{"formula": "low-density amorphous InGaZnO₄ (4.75 g/cm³)", "case": "O atom (bonded to 1 In and 2 Zn; 2.97 Å from the defect) at an O vacancy holding one H (charge +1; as H on metal; the missing O was bonded to 1 Ga and 3 Zn; nearest metals Ga at 1.7 Å, Zn at 2.0 Å, Zn at 2.3 Å, Zn at 2.6 Å and Ga at 3.8 Å)", "xc": "r2SCAN", "remark": "such values missed their lab check; a learned potential made the glass", "NQCC C_Q for ¹⁷O [MHz]": 5.55, "EFG tensor asymmetry": 0.37}
{"formula": "amorphous In-Ga-Zn-O (In:Ga:Zn = 2:1:1)", "case": "O atom (bonded to 1 In, 2 Ga and 1 Zn at 1.86 to 2.36 Å), pristine, quenched model 4", "xc": "HSE06 on r²SCAN geometries", "remark": "such values missed their lab check; a learned potential made the glass", "NQCC C_Q for ¹⁷O [MHz]": -3.04}
{"formula": "amorphous In-Ga-Zn oxide (In:Ga:Zn = 3:1:2)", "case": "O atom (bonded to 3 In and 1 Zn; 3.95 Å from the defect) at an O vacancy holding one H (charge +1; as H on metal; the missing O was bonded to 2 In, 1 Ga and 1 Zn; nearest metals In at 2.0 Å, In at 2.2 Å, Ga at 2.3 Å, Zn at 2.9 Å and Ga at 3.3 Å)", "xc": "HSE06 on r²SCAN geometries", "remark": "such values missed their lab check; a learned potential made the glass", "NQCC C_Q for ¹⁷O [MHz]": 1.39}
{"formula": "amorphous In-Ga-Zn-O (In:Ga:Zn = 1:3:2)", "case": "O atom (bonded to 2 Ga and 2 Zn; 3.27 Å from the defect) at an O vacancy holding one H (charge -1; as H on metal; the missing O was bonded to 2 Ga and 1 Zn; nearest metals Zn at 1.2 Å, Ga at 1.8 Å, Ga at 2.2 Å, Zn at 3.1 Å and Zn at 3.6 Å)", "xc": "r2SCAN", "remark": "such values missed their lab check; a learned potential made the glass; metals trap two of the electrons, and in HSE06 such forms are almost never as stable as charge +1; includes a lasting rearrangement of the glass", "NQCC C_Q for ¹⁷O [MHz]": 2.28, "EFG tensor asymmetry": 0.78}
{"formula": "amorphous In-Ga-Zn oxide (In:Ga:Zn = 1:1:2)", "case": "O atom (bonded to 2 In and 1 Ga; 2.72 Å from the defect) at an O vacancy holding one H (charge -1; as H on metal; the missing O was bonded to 2 Ga and 1 Zn; nearest metals In at 1.8 Å, Zn at 2.1 Å, Ga at 2.7 Å, In at 3.0 Å and Ga at 3.1 Å)", "xc": "LAK on r²SCAN geometries", "remark": "such values missed their lab check; a learned potential made the glass; it may ionize in a larger cell; metals trap two of the electrons, and in HSE06 such forms are almost never as stable as charge +1", "NQCC C_Q for ¹⁷O [MHz]": 4.24}
{"formula": "In-Ga-O in the amorphous phase (In:Ga at. ratio 3:1)", "case": "O atom (bonded to 3 In and 1 Ga at 1.85 to 2.35 Å), pristine, quenched model 1", "xc": "LAK on r²SCAN geometries", "remark": "such values missed their lab check; a learned potential made the glass", "NQCC C_Q for ¹⁷O [MHz]": -3.07}
{"formula": "In-Zn-O in the amorphous phase (In:Zn at. ratio 1:1)", "case": "O atom (bonded to 3 In and 1 Zn; 2.61 Å from the defect) at an O vacancy holding two H (charge 0; as two H on metals; the missing O was bonded to 3 In and 1 Zn; nearest metals Zn at 1.9 Å, In at 2.1 Å, In at 2.2 Å, In at 2.7 Å and Zn at 3.2 Å)", "xc": "LAK on r²SCAN geometries", "remark": "such values missed their lab check; a learned potential made the glass", "NQCC C_Q for ¹⁷O [MHz]": 2.50}